Rb2Sn3O7 (space group Pnma) / r²SCAN / energy of formation -1.85 eV/atom
NaFe2Si2 (space group I4/mmm) / r²SCAN / energy of formation -0.02 eV/atom